Calculated properties

Q: What does PBEsol ΔSCF on r2SCAN geometries give for a Be–P defect pair (BeSi–PSi) in 4H-silicon carbide (4H polytype, charge -1, on the Si site with 4 C at 1.88 to 1.89 Å and the Si site with 4 C at 1.89 to 1.90 Å, atom: Be with 4 C at 1.87 to 1.97 Å, part of the defect) (remark: such values missed their lab check, which had only other elements)?
A: The Be 1s binding energy minus that of beryllium substituting for silicon in charge state -2 is 0.47 eV.

Task: estimate the PBEsol ΔSCF on r2SCAN geometries result for a Be–F defect pair (BeGa–FN) in hexagonal gallium nitride (charge -1, atom: Be with 1 F at 1.63 Å and 3 N at 1.75 to 1.82 Å, part of the defect) (remark: such values missed their lab check, which had only other elements).
Answer: Be 1s binding energy minus that of beryllium substituting for gallium in charge state -1 0.37 eV

Task: estimate the HSE06 ΔSCF on r2SCAN geometries result for a Be–Sn defect pair (BeGa–SnGa) in β-gallium oxide [No. 12] (charge 0, on the Ga site with 4 O at 1.84 to 1.87 Å and the Ga site with 6 O at 1.94 to 2.08 Å, atom: Be with 4 O at 1.62 to 1.91 Å, part of the defect) (remark: such values missed their lab check, which had only other elements).
Answer: Be 1s binding energy minus that of beryllium substituting for gallium in charge state -1 0.33 eV

Task: estimate the r2SCAN ΔSCF result for a B–Be defect pair (BC–BeC) in cubic diamond (carbon) (charge -1, atom: Be with 3 C at 1.60 Å and 1 B at 2.02 Å, part of the defect) (remark: such values missed their lab check, which had only other elements; one k-point can split like atoms by about 0.3 eV).
Answer: Be 1s binding energy minus that of beryllium substituting for carbon in charge state -2 2.97 eV